Computed values

With GGA-PBE, we obtain for In2Au3PtDy2 (P-4m2) a volume of 21.0 Å³/atom.
With r2SCANh, we obtain for AlLiS2 (Pna21) a volume of 19.8 Å³/atom.